## Ru [P63/mmc], Mn-O pair (Mn on Ru's site and interstitial O), 96-site supercell
RPBE on rescaled r2SCAN geometries results
remark: not checked against measurements; the functionals find different magnetic states
maximum binding energy among the configurations examined (attraction positive): 0.934 eV

## one Cs atom on free-standing monolayer 1T-HfS2 with one S vacancy in the upper face
HSE06+rVV10 on r2SCAN+rVV10 geometries results
remark: the same calculation in r2SCAN+rVV10 missed its lab check
E_ads at the most favorable site, referenced to the isolated atom, positive for binding: 2.83 eV
energy change from an adatom on the pristine sheet to the most stable site: 0.06 eV

## cubic Mo [No. 229], B-N interstitial pair, supercell of 108 sites, pair distance 2.45 Å, 1 shared host neighbour, B with 6 and N with 4 neighbouring Mo
PBEsol on rescaled r2SCAN geometries results
remark: not checked against measurements; the interaction reaches far, so further shells and periodic images may matter
pair binding energy (positive when binding is favorable): -0.494 eV

## cubic Al [No. 225], Cu on one Al site paired with F displaced from the center of a second, vacant Al site, 108-site cell, d_pair = 4.51 Å, site-to-site distance 4.88 Å, 1 host neighbor in common, CN(F–Al) = 3
RPBE on rescaled r2SCAN geometries results
remark: the same calculation in r2SCAN missed its lab check on indium's pairs in Cu and Ag; may include binding to the vacancy beside F; may not be converged with the k-mesh
pair binding energy (positive when binding is favorable): 0.028 eV

## one In adatom on freestanding perfect 1H-WSe₂ monolayer with the in-plane lattice expanded by 6% biaxially
RPBE on r2SCAN+rVV10 geometries results
remark: the same calculation in r2SCAN+rVV10 missed its lab check
E_ads at the most favorable site, referenced to the isolated atom, positive for binding: 0.92 eV
penetration transition-state energy vs. free atom: 2.37 eV

## one Pt adatom on freestanding perfect 1H-MoS₂ monolayer with the in-plane lattice expanded by 6% biaxially
HSE06+rVV10 on r2SCAN+rVV10 geometries results
remark: the same calculation in r2SCAN+rVV10 missed its lab check
E_ads at the most favorable site, referenced to the isolated atom, positive for binding: 3.29 eV
penetration transition-state energy vs. free atom: -2.51 eV

## cubic Cu [No. 225], substitutional Si-Ti pair (both on Cu sites), cell with 108 lattice sites, actual separation 4.43 Å, nominal site separation 4.37 Å, 2 mutual host neighbours
RPBE on rescaled r2SCAN geometries results
remark: the same calculation in r2SCAN missed its lab check on indium's pairs in Cu and Ag
pair binding energy (positive when binding is favorable): 0.026 eV

## single Cs atom on freestanding 1T-PtSe₂ monolayer with two Se vacancies at nearest sites on opposite faces
r2SCAN+rVV10 results
remark: this method missed its lab check
E_ads at the most favorable site, referenced to the isolated atom, positive for binding: 3.46 eV
penetration transition-state energy vs. free atom: 0.12 eV
most favorable site energy measured from bulk cesium: -2.69 eV
saddle-point energy for Cs permeation through the sheet, relative to bulk Cs: 0.90 eV
energy change from an adatom on the pristine sheet to the most stable site: -1.24 eV
transition-state energy of through-layer migration, adatom on the pristine layer as reference: 2.34 eV